Computed values

Pd<sub>5</sub>Au<sub>2</sub>Cu (space group I4/mmm, tetragonal), point defect Pt<sub>Pd</sub> (next to 4 Au and 8 Pd), site fraction 1/20 by r²SCAN -> unit cell dimension a 5.520 angstrom, unit-cell parameter c 7.978 angstrom, average distance from the impurity site to the 12 nearest atoms 2.781 angstrom, atomic volume change ΔΩ/Ω<sub>0</sub> 0.067 %
PbSnO3 (space group C2/c), N substituting for O (site 1 of 3), 1 in 24 by r²SCAN -> unit cell dimension a 9.969 angstrom, b-axis length 5.776 angstrom, unit-cell parameter c 9.998 angstrom, average distance from the impurity site to the 2 nearest atoms 2.122 angstrom, atomic volume change ΔΩ/Ω<sub>0</sub> 0.270 %